Computed values

Zn₃CrZr₄ (space group P4/mmm, tetragonal) was studied in r²SCAN+SOC, where its MCA constant equals 0.20 MJ/m³ and its magnetic anisotropy energy (MAE) equals 0.18 meV per magnetic atom. Ru₄FeZr₅ (space group P4/mmm, tetragonal) was studied in r²SCAN+SOC, where its MCA constant equals -0.037 MJ/m³ and its magnetic anisotropy energy (MAE) equals -0.040 meV per magnetic atom.